Simulation summary

Within transition-state theory on rev-vdW-DF2//r2SCAN+rVV10, the reaction Mo(MeCp)(CO)2(NO) → Mo(MeCp)(CO)(NO)* + CO (Mo(MeCp)(CO)2(NO) = dicarbonyl(methylcyclopentadienyl)(nitrosyl)molybdenum) at a full inhibitor layer of acetylacetone (enol) (bound by Hacac + OH* → C5H7O2* + H2O; 3.6 per nm²) on a-Al2O3 slab with 7.2 surface OH per nm² (1.11 nm² surface unit cell, gas-phase pressure of 10 Pa) (remark: not checked against measurements; a surface atom is drawn up, over an unknown barrier; an unconfirmed saddle; one patch of a glass that a learned potential made; the slab has a lower form; with estimated vibrations) is found to have a log10 of the net rate per site in s⁻¹, ignoring competing reactions (150 °C) of -27.2, a log10 of the net rate per site in s⁻¹, ignoring competing reactions (250 °C) of -22.5 and a log10 of the net rate per site in s⁻¹, ignoring competing reactions (350 °C) of -19.3.

the WSi2N4/WSi2N4 bilayer at 0° twist in AbBcBbA BcCaCcB registry (bottom-up stacking notation, uppercase anions, clamped-ion calculation with symmetric dual-gate doping and 300 K carriers) was studied in DFT (LDA) (remark: not checked against measurements; rough if the carriers fill a light pocket), where its Fermi level minus the valence band maximum with 3×10¹³ holes per cm² equals -62 meV, its Fermi level minus the valence band maximum with 1×10¹³ holes per cm² equals -9 meV, its Fermi level minus the valence band maximum with 0.3×10¹³ holes per cm² equals 30 meV, its Fermi level minus the conduction band minimum with 0.3×10¹³ electrons per cm² equals -27 meV, its Fermi level minus the conduction band minimum with 1×10¹³ electrons per cm² equals 2 meV and its Fermi level minus the conduction band minimum with 3×10¹³ electrons per cm² equals 25 meV.

solid Ru(C4H6)(CO)3 (C4H6 has SMILES C=CC=C) (molecular crystal, space group Pnma, 4 formula units per primitive cell, hypothetical packing copied from the Fe analogue) was studied in rev-vdW-DF2, where its density equals 1.978 g/cm³, its shortest lattice constant equals 6.377 Å, its middle lattice constant equals 11.009 Å and its longest lattice constant equals 11.443 Å.

As on N's site next to P on N's site in wurtzite GaN (P63mc) (charge +2, C1 symmetry, local vibrational mode: the highest of 2, in a phonon gap) was studied in HSE06 at r2SCAN's lattice (remark: its lab check passed, but had no case like this), where its harmonic wavenumber equals 464 cm-1.

A Ga atom (bonded to 4 O; 3.15 Å from the defect) at interstitial H (charge -1; as H on metal; nearest metals Ga at 1.5 Å, In at 1.9 Å, In at 3.1 Å, Ga at 3.2 Å and Ga at 3.2 Å) in indium gallium oxide (amorphous, 1 In per 1 Ga) was studied in DFT (r2SCAN) (remark: such values missed their lab check; a learned potential made the glass; usually not the lowest form at this charge; the sign means little, as η is near 1), where its quadrupole coupling C_Q of ⁷¹Ga equals -15.8 MHz and its field-gradient asymmetry η equals 0.92.

Gold incorporated on the aluminum sublattice in aluminium nitride (in the q = -2 charge state) was studied in hybrid DFT (HSE06) (remark: from a small supercell, whose images affect the defect strongly), where its distance from Au to N (the nearest N) equals 2.20 Å, its stretching force constant between Au and N (the nearest N) equals 5.1 eV/Å², its distance from Au to N (the 2nd to 4th nearest N) equals 2.25 Å and its stretching force constant between Au and N (the 2nd to 4th nearest N) equals 4.7 eV/Å².

the gas-phase addition MoO2I2 + Si2H6 → MoO(SiH3O)(SiH3)I2 was studied in ωB97M-V//ωB97X-D3(BJ) (remark: not checked against measurements), where its activation enthalpy at 298 K (from separated reactants, singlet path) equals 124.0 kJ/mol.

Within r2SCAN ΔSCF, a Ga atom (neighbours O at 1.81, 1.85 and 1.87 Å; H at 1.60 Å; nearest metal Zn at 2.84 Å; 1.6 Å from the defect) at an O vacancy holding one H (charge -1; as H on metal; the missing O was bonded to 2 In and 1 Ga; nearest metals Ga at 1.8 Å, In at 2.2 Å, Zn at 2.7 Å, Ga at 3.0 Å and In at 3.2 Å) in amorphous InGaZnO4 of low density (4.75 g/cm³) (remark: not checked against measurements; a learned potential made the glass; it may ionize in a larger cell; metals trap two of the electrons, and in HSE06 such forms are almost never as stable as charge +1; without the cell's charged background, about 0.2 eV higher per unit of positive charge) is found to have a core-level Ga 2p binding-energy shift (relative to its element's mean in the defect-free film) of 0.01 eV.